When the zinc-hydrogen pair (Zn_In–Hᵢ) in bixbyite indium oxide (Ia-3, cubic) (charge +1, spin 1/2, on the In site with 6 O at a mean 2.19 Å, about C1 symmetry, nucleus: O with 4 In at 2.14 to 2.29 Å, 2.66 Å from the atom with the most spin) is calculated with DD-PBE0 on HSE06 geometries, the isotropic ¹⁷O hyperfine constant A_iso is -11.9 MHz, the oxygen-17 anisotropic hyperfine constant b, defined by A∥ = a + 2b is -16.5 MHz, the nuclear quadrupole coupling constant of ¹⁷O is -1.35 MHz and the atomic spin population (Voronoi partitioning) is 0.093 electrons.

When a copper interstitial in alpha-alumina (charge +2, spin 1/2, about Ci symmetry, nucleus: O with 4 Al at 1.84 to 2.00 Å, 4.61 Å from the atom with the most spin, mean of 4 alike) is calculated with r2SCAN on HSE06 geometries (remark: in a test radical the isotropic part was over 25% off the all-electron value), the isotropic ¹⁷O hyperfine constant A_iso is -1.38 MHz and the oxygen-17 anisotropic hyperfine constant b, defined by A∥ = a + 2b is -0.75 MHz.

When a hydrogen interstitial in hexagonal germanium dioxide (charge 0, spin 1/2, about C1 symmetry, nucleus: O with 2 Ge at 1.74 to 1.76 Å, 3.17 Å from the atom with the most spin) is calculated with PBEsol on HSE06 geometries (remark: this charge is never the stable one), the isotropic ¹⁷O hyperfine constant A_iso is -25.2 MHz, the oxygen-17 anisotropic hyperfine constant b, defined by A∥ = a + 2b is -0.67 MHz, the nuclear quadrupole coupling constant of ¹⁷O is -7.48 MHz and the atomic spin population (Voronoi partitioning) is 0.020 electrons.

We ran DD-PBE0 on HSE06 geometries on the phosphorus-hydrogen pair (P_Si–Hᵢ) in α-quartz silica (charge +1, spin 1/2, about C1 symmetry, nucleus: O with 2 Si at 1.62 Å, 3.22 Å from the atom with the most spin) (remark: this charge is never the stable one) and found that its isotropic ¹⁷O hyperfine constant A_iso is -8.11 MHz, its oxygen-17 anisotropic hyperfine constant b, defined by A∥ = a + 2b is -1.75 MHz, its nuclear quadrupole coupling constant of ¹⁷O is -5.36 MHz and its atomic spin population (Voronoi partitioning) is 0.016 electrons.

When the copper-hydrogen pair (Cu_Zn–Hᵢ) in ZnO (zinc oxide) (charge +1, spin 1/2, about Cs symmetry, nucleus: O with 4 Zn at 1.97 to 1.98 Å, 5.14 Å from the atom with the most spin) is calculated with r2SCAN on HSE06 geometries (remark: in a test radical the isotropic part was over 25% off the all-electron value), the isotropic ¹⁷O hyperfine constant A_iso is -2.37 MHz and the oxygen-17 anisotropic hyperfine constant b, defined by A∥ = a + 2b is -1.54 MHz.

When a nickel interstitial in monoclinic hafnium oxide (P2₁/c, monoclinic) (charge +1, spin 1/2, about Ci symmetry, nucleus: O with 1 Ni at 1.98 Å and 3 Hf at 2.09 to 2.17 Å, 1.98 Å from the atom with the most spin, mean of 2 alike) is calculated with PBEsol on HSE06 geometries, the isotropic ¹⁷O hyperfine constant A_iso is -24.9 MHz, the oxygen-17 anisotropic hyperfine constant b, defined by A∥ = a + 2b is -9.28 MHz, the nuclear quadrupole coupling constant of ¹⁷O is -2.44 MHz and the atomic spin population (Voronoi partitioning) is 0.051 electrons.

We ran DD-PBE0 on HSE06 geometries on La on Hf's site in HfZrO4 (Pc) (polar orthorhombic phase, Hf and Zr in alternate (001) planes, charge +1, spin 1, about C1 symmetry, nucleus: O with 1 Hf at 2.01 Å, 1 Zr at 2.15 Å, 1 O at 2.31 Å and 1 La at 2.49 Å, 2.31 Å from the atom with the most spin) (remark: a lower, rearranged state exists; the defect's images may have set the spin's place) and found that its isotropic ¹⁷O hyperfine constant A_iso is -20.1 MHz, its oxygen-17 anisotropic hyperfine constant b, defined by A∥ = a + 2b is -28.0 MHz, its nuclear quadrupole coupling constant of ¹⁷O is -5.54 MHz and its atomic spin population (Voronoi partitioning) is 0.346 electrons.

When a tin-on-silicon substitution in sinoite (disilicon dinitride oxide) (charge -1, spin 1/2, about C1 symmetry, nucleus: O with 1 Si at 1.62 Å and 1 Sn at 2.02 Å, 2.02 Å from the atom with the most spin) is calculated with r2SCAN on HSE06 geometries (remark: this charge is never the stable one; in a test radical the isotropic part was over 25% off the all-electron value), the isotropic ¹⁷O hyperfine constant A_iso is -141 MHz and the oxygen-17 anisotropic hyperfine constant b, defined by A∥ = a + 2b is -30.1 MHz.

When a titanium-on-tin substitution in rutile tin dioxide (charge +1, spin 1/2, about C2v symmetry, nucleus: O with 1 Ti at 1.97 Å and 2 Sn at 2.09 Å, 2.79 Å from the atom with the most spin, mean of 4 alike) is calculated with HSE, the isotropic ¹⁷O hyperfine constant A_iso is -3.20 MHz, the oxygen-17 anisotropic hyperfine constant b, defined by A∥ = a + 2b is -4.13 MHz, the nuclear quadrupole coupling constant of ¹⁷O is 4.42 MHz, the nuclear quadrupole coupling asymmetry η is 0.39, the atomic spin population (Voronoi partitioning) is 0.022 electrons and the s contribution to the site's PAW-sphere spin magnetisation is 0.001 electrons.

When a magnesium-on-zirconium substitution in baddeleyite (zirconia) (charge -1, spin 1/2, about C1 symmetry, nucleus: O with 2 Zr at 1.97 to 2.09 Å and 1 Mg at 2.02 Å, 2.81 Å from the atom with the most spin) is calculated with r2SCAN on HSE06 geometries (remark: this charge is never the stable one; in a test radical the isotropic part was over 25% off the all-electron value), the isotropic ¹⁷O hyperfine constant A_iso is -5.21 MHz and the oxygen-17 anisotropic hyperfine constant b, defined by A∥ = a + 2b is -4.51 MHz.

We ran HSE on N on O's site in HfSiO4 (I41/amd) (charge 0, spin 1/2, about Cs symmetry, nucleus: O with 1 Si at 1.63 Å and 2 Hf at 2.11 to 2.26 Å, 3.04 Å from the atom with the most spin, mean of 2 alike) and found that its isotropic ¹⁷O hyperfine constant A_iso is -1.87 MHz, its oxygen-17 anisotropic hyperfine constant b, defined by A∥ = a + 2b is -1.57 MHz, its nuclear quadrupole coupling constant of ¹⁷O is -2.76 MHz, its nuclear quadrupole coupling asymmetry η is 0.84, its atomic spin population (Voronoi partitioning) is 0.009 electrons and its l = 1 component of the spin population in the atom's PAW sphere is 0.007 electrons.

When a vacancy of Mg next to interstitial H in MgO (Fm-3m) (charge +1, spin 1, about Cs symmetry, nucleus: O with 6 Mg at 2.08 to 2.14 Å, 2.94 Å from the atom with the most spin, mean of 4 alike) is calculated with PBEsol on HSE06 geometries (remark: HSE06, which gave the structure, may spread the hole too far), the isotropic ¹⁷O hyperfine constant A_iso is -0.56 MHz, the oxygen-17 anisotropic hyperfine constant b, defined by A∥ = a + 2b is -2.95 MHz, the nuclear quadrupole coupling constant of ¹⁷O is -0.66 MHz and the atomic spin population (Voronoi partitioning) is 0.040 electrons.

We ran r2SCAN on HSE06 geometries on an iron-on-gallium substitution in InGaZnO₄ (IGZO) (P2/m, monoclinic) (Ga and Zn ordered in rows, charge 0, spin 5/2, about Cs symmetry, nucleus: O with 1 Fe at 1.89 Å, 2 Zn at 1.97 Å and 1 Ga at 2.17 Å, 1.89 Å from the atom with the most spin) (remark: in a test radical the isotropic part was over 25% off the all-electron value) and found that its isotropic ¹⁷O hyperfine constant A_iso is -15.1 MHz and its oxygen-17 anisotropic hyperfine constant b, defined by A∥ = a + 2b is -2.60 MHz.